Computed values

With HSE06, we obtain for substitutional tungsten (W_Ga) with additional hydrogen near the a-Al2O3/a-InGaZnO4 heterointerface (z = 6.7 Å into amorphous InGaZnO4, with z = 0 at interface 1) (remark: one site in one model; includes a wider rearrangement of the stack; not checked against measurements) an energy to release H to an interstitial site 4.7 Å into amorphous InGaZnO4, Fermi level at the VBM of amorphous InGaZnO4 of -0.49 eV, a H binding energy relative to interstitial H 4.7 Å into a-InGaZnO4, positive if bound, EF at midgap of a-InGaZnO4 of -0.49 eV and an EB, positive when bound, relative to interstitial H 4.7 Å deep in amorphous InGaZnO4, EF = E_CBM of amorphous InGaZnO4 of -0.49 eV.